Simulation summary

When In7Mg2(10-11) in #162 (8.4 Å thick) is calculated with LDA, the work function Φ is 4.0 eV.
We ran PBEsol on Sn2GaY6(10-10) in #189 (7.1 Å thick) and found that its work function Φ is 3.2 eV.